DFT results

Ge(110):H (1 H per top Ge), etch step (*Ge)(*GeH)2Ge• + BCl3(g) → (*Ge)(*GeH)2GeCl + BCl2(g) (the dangling bond taking Cl from BCl3), simulation cell of 1.36 nm² by rev-vdW-DF2//r2SCAN+rVV10 (remark: not checked against measurements) => adsorption energy ΔE_ads of the unreacted species (more negative = more strongly bound) -0.32 eV, ΣE(isolated products) − ΣE(isolated reactants) 1.36 eV